Calculated properties

Crystal  Symmetry  Case  Method  Remark  Theoretical E_gap [eV]  experiment
wurtzite MgO  -  -  r2SCAN  -  4.09  MgO (rock-salt, Fm-3m): band gap 8.0 eV (approximate value)
ordered Ge0.5Sn0.5O2  Cmmm, orthorhombic  -  mBJ  -  2.32  -
RbRu4O8  I4/m  -  PBE  -  0.00  -
ordered Cd0.5Zn0.5S  R3m, rhombohedral  ε_[0001] = -2.4%, uniaxial  HSE06@PBE  -  2.39  -
CaP2Zn2  P-3m1, trigonal  +1.5% (11-20) biaxial strain, out-of-plane dimension fixed  HSE06@PBE  -  1.52  -
NSc  P-6m2, hexagonal  -  PBE  -  0.00  NSc (Fm-3m): band gap 0.9 eV
GaSc3N4  P-43m  -  PBE0  -  4.06  -
ordered Sn0.5Ge0.5S0.5Te0.5  R3m, rhombohedral  -  rev-vdW-DF2  -  0.49  -
Ag3Cl4Li  P-43m, cubic  -  PBE+D3  -  1.94  -
CdO2Sn  P4mm, tetragonal  -  PBE  -  0.59  -
Hf2Zr2TiO10  R-3m  -  HSE06  -  3.61  -
ordered SrHf0.5Zr0.5O3  Pmm2, orthorhombic  -  HSE06@PBE  -  5.41  -
ordered In0.75Ga0.25Se  I-42m, tetragonal  -  HSEsol  doubtful: the step to a band edge, which was taken from another method's bands, may not hold here  0.00  -
ordered Sn0.5Ge0.5Se0.5Te0.5  -  2D sheet, uniaxial strain ε_yy = -1.6%, y in-plane and ⊥ shortest lattice vector  PBEsol  -  0.70  -
AlO4Ta  Cmmm, orthorhombic  (100) in-plane biaxial strain of +1%  HSE06@PBE  -  3.81  -
ordered Ge0.5Si0.5O2  P-42_1m, tetragonal  ε_[001] = +1.5%, uniaxial  LAK  -  3.97  -